When zirconium hydride (Zr₃₆H) [P3m1] (spin-restricted) is calculated with DFT-r2SCAN, the ρ is 6.42 g/cm^3, the E_coh is 5.60 eV atom⁻¹ and the electronic density of states at the Fermi level N(EF) is 0.788 per eV per atom.